First-principles data

Formula & System & Method & Remark & Result \\
\hline
the reaction SiCl4* → SiCl3* + Cl* on Si-terminated CoSi2(111) precovered with 3.6 CO per nm² & 1.12 nm² cell & rev-vdW-DF2 & - & Si-Cl separation at the saddle point for the dissociating bond 2.38 Å; imaginary frequency of the transition state (magnitude, rigid slab) 145 1/cm; Q$_{ads}$^TS (Bader, net) -0.36 e; ZPE difference between transition state and initial state -0.03 eV \\
decomposition of surface-bound SiHCl to surface-bound SiH and chlorine adatom on Rh(100) & - & rev-vdW-DF2 & the saddle is mainly another motion than the bond's breaking & Si-Cl separation at the saddle point for the dissociating bond 2.29 Å; imaginary frequency of the transition state (magnitude, rigid slab) 41 1/cm; Q$_{ads}$^TS (Bader, net) 0.44 e; ZPE difference between transition state and initial state 0.00 eV \\
bond scission in adsorbed SiClN(CH$_3$)$_2$ yielding SiN(CH$_3$)$_2$* + Cl* on the Ni/Si termination of NiSi(010) (Miller indices for b < a < c) & - & rev-vdW-DF2 & - & Si-Cl separation at the saddle point for the dissociating bond 2.38 Å; imaginary frequency of the transition state (magnitude, rigid slab) 120 1/cm; Q$_{ads}$^TS (Bader, net) -0.47 e; ZPE difference between transition state and initial state -0.04 eV \\
SiCl$_4$* → SiCl$_3$* + Cl* on Si-terminated C54-TiSi$_2$(111) with 13.2 F/nm² preadsorbed & slab area 1.36 × 10⁻¹⁴ cm² per cell & rev-vdW-DF2 & the layer has a lower arrangement that the search missed; the barrier may be too high, as the path starts above the reactants' lowest state; the surface itself rearranges; counts from the reactant's rearranged layer; the top may be too high, as its layer is in a higher form than the reactant's; the search may have missed a lower arrangement of the layer; may include a further rebuilding of the surface; the layer is metastable & Si-Cl separation at the saddle point for the dissociating bond 2.53 Å; imaginary frequency of the transition state (magnitude, rigid slab) 108 1/cm; Q$_{ads}$^TS (Bader, net) -0.30 e; ZPE difference between transition state and initial state -0.03 eV \\
SiH$_2$Cl$_2$* dissociation to SiH$_2$Cl* + Cl* over Si-precovered, Si-terminated NiSi$_2$(111) (15.6 adatoms/nm²) & slab area 1.15 × 10⁻¹⁴ cm² per cell & rev-vdW-DF2 & - & Si-Cl separation at the saddle point for the dissociating bond 2.19 Å; imaginary frequency of the transition state (magnitude, rigid slab) 112 1/cm; Q$_{ads}$^TS (Bader, net) -0.32 e; ZPE difference between transition state and initial state -0.03 eV \\
Cl loss from SiCl$_4$* to give SiCl$_3$* and Cl* on the Si-terminated (10$\bar{1}$2) facet of TaSi$_2$ already carrying 15.7 F adatoms per nm² & slab area 1.53 × 10⁻¹⁴ cm² per cell & rev-vdW-DF2 & the layer has a lower arrangement that the search missed; the barrier may be far too high, as the path may not begin at the reactant's lowest pose; the surface itself rearranges; counts from the reactant's rearranged layer; the top may be too high, as its layer is in a higher form than the reactant's; the search may have missed a lower arrangement of the layer; may include a further rebuilding of the surface & Si-Cl separation at the saddle point for the dissociating bond 2.21 Å; imaginary frequency of the transition state (magnitude, rigid slab) 81 1/cm; Q$_{ads}$^TS (Bader, net) -0.13 e; ZPE difference between transition state and initial state -0.02 eV \\
elementary step Si$_2$Cl$_6$* → SiCl$_2$SiCl$_3$* + Cl* on Si-terminated MoSi$_2$(112) (tetragonal phase) at an initial Cl* coverage of 6.5 nm⁻² & slab area 1.24 × 10⁻¹⁴ cm² per cell & rev-vdW-DF2 & the saddle has no imaginary mode on a rigid slab; the surface itself rearranges; the layer rearranges into a higher form than its reference, and a lower one may exist; may include a further rebuilding of the surface; the barrier may be too low, as DFT didn't follow the whole path & Si-Cl separation at the saddle point for the dissociating bond 3.35 Å; Q$_{ads}$^TS (Bader, net) -0.65 e; ZPE difference between transition state and initial state -0.03 eV \\